DFT results

Calculations on a (0 0 1) slab of W$_{2}$MoSi$_{6}$ (C222) (19.9 Å film) with LDA (remark: doubtful: it includes the strain energy of another functional's geometry) yield an E$_{surf}$ of 2.29 J/m². With rVV10, we obtain for the (11-20) surface of B2NP (R3m) (5.8 Å film) (remark: doubtful: it includes the strain energy of another functional's geometry) an E$_{surf}$ of 0.01 J/m². Calculations on the (100) surface of SnGe (Fmmm) (5.5 Å film) with SevenNet-0 (machine-learned potential) yield an E$_{surf}$ of 0.27 J/m². Calculations on a (1 1 1) slab of Pd (Fm$\bar{3}$m) (9.0 Å film) with PET-OMat-S (machine-learned potential) yield an E$_{surf}$ of 1.27 J/m². Measurements on Pd (fcc, Fm-3m) find a mean surface energy of 2.1 J/m². Calculations on the (100) surface of epsilon-Cu3Sn (Pmmn) (8.4 Å film) with PBE+D3 (remark: doubtful: it includes the strain energy of another functional's geometry) yield an E$_{surf}$ of 1.40 J/m². With MACE-MPA-0 (machine-learned potential), we obtain for a (0001) slab of Bi$_{2}$O$_{3}$ (R$\bar{3}$c) (6.9 Å film) an E$_{surf}$ of 0.41 J/m². Calculations on the (110) surface of B2 PdAl (Pm-3m) (10.9 Å film) with LDA (VWN) (remark: doubtful: it includes the strain energy of another functional's geometry) yield an E$_{surf}$ of 1.52 J/m². Calculations on a (1 0 0) slab of ordered Hf$_{0.75}$Zr$_{0.25}$N (Imm2) (6.3 Å film) with PBE yield an E$_{surf}$ of 2.42 J/m². Calculations on a (0 0 1) slab of PdF$_{2}$ (Pa$\bar{3}$) (7.9 Å film) with PBEsol (remark: doubtful: the cells may differ in a second way, such as a distortion that only some of them made, so their differences needn't come from the stated change) yield an E$_{surf}$ of -0.12 J/m². Calculations on a (0 0 1) slab of OsSbSe (P2$_{1}$/c) (5.9 Å film) with PET-OMat-S (machine-learned potential) yield an E$_{surf}$ of 0.99 J/m². With vdW-DF2, we obtain for a (1 1 0) slab of AuCu$_{2}$Al (Pmmm) (8.8 Å film) an E$_{surf}$ of 0.75 J/m². Calculations on the (11-20) surface of AuCu3 (R-3m) (5.4 Å film) with PET-OMat-S (machine-learned potential) yield an E$_{surf}$ of 1.24 J/m². With PBEsol, we obtain for a (1 1 1) slab of vacancy-ordered double perovskite Rb$_{2}$PdCl$_{6}$ (11.4 Å film) an E$_{surf}$ of 0.08 J/m². Calculations on a (11$\bar{2}$0) slab of In$_{2}$AlAsSb$_{2}$ (P3m1) (6.7 Å film) with PBE yield an E$_{surf}$ of 0.44 J/m². Calculations on the (100) surface of Ga2NP (Pmn21) (3.5 Å film) with MACE-MPA-0 (machine-learned potential) yield an E$_{surf}$ of 0.37 J/m². Calculations on a (11$\bar{2}$0) slab of PtCu (P$\bar{6}$m2) (8.2 Å film) with EAM (force field) yield an E$_{surf}$ of 2.57 J/m². Calculations on a (1 0 0) slab of ordered W$_{0.5}$Mo$_{0.5}$Si$_{2}$ (C2/m) (15.7 Å film) with SevenNet-0 (machine-learned potential) yield an E$_{surf}$ of 1.16 J/m². Calculations on a (0 0 1) slab of NiSi (Pmmn) (18.7 Å film) with PET-OMat-S (machine-learned potential) yield an E$_{surf}$ of 1.90 J/m². Calculations on the (001) surface of PdPtTe2 (C2/m) (13.6 Å film) with PET-OMAD-S (machine-learned potential) yield an E$_{surf}$ of 0.89 J/m². With PET-OMat-S (machine-learned potential), we obtain for the (100) surface of Nb2AlN3 (C2/m) (9.3 Å film) an E$_{surf}$ of 2.35 J/m². Calculations on the (100) surface of Ta2Se (P4/nmm) (8.4 Å film) with MACE-MPA-0 (machine-learned potential) yield an E$_{surf}$ of 1.56 J/m². Calculations on the (010) surface of HfTiS4 (Cmmm) (8.4 Å film) with PBEsol yield an E$_{surf}$ of 0.26 J/m². With LAK, we obtain for a (0 0 1) slab of ScLuO$_{3}$ (C2/m) (5.9 Å film) (remark: doubtful: it includes the strain energy of another functional's geometry) an E$_{surf}$ of 1.14 J/m². With PBE, we obtain for a (1 1 0) slab of TaW (Pm$\bar{3}$m) (11.5 Å film) an E$_{surf}$ of 2.86 J/m².